Computed values

Task: estimate the DFT (r2SCAN) result for the neutral barium vacancy in ZnCe2BaS5 (#140) (36-atom simulation cell, with respect to the elemental phases).
Answer: E_form 5.18 eV

Task: estimate the r2SCAN+D3(BJ) result for the neutral bismuth vacancy in Po2Bi2Se (#166) (35-atom simulation cell, with respect to the elemental phases).
Answer: E_form 2.53 eV

Q: What does DFT (PBEsol) give for the neutral tin vacancy in SnCu2S2Se (#8) (36-atom simulation cell, with respect to the elemental phases)?
A: The E_form is 1.85 eV.

Q: What does MS-B86bl give for the neutral bismuth vacancy (next to 4 Bi, 4 Ca and 4 Sn) in Bi2Sn2Ca (#63) (30-atom simulation cell, with respect to the elemental phases) (remark: doubtful: it includes the strain energy of another functional's geometry)?
A: The E_form is 0.86 eV.